bixbyite In2O3 (Ia-3), N on O's site next to Ti on In's site, charge 0, C1 symmetry; HSE06 at r2SCAN's lattice (remark: the structure may be metastable in r2SCAN); N-Ti bond distance at the defect site 1.842 Å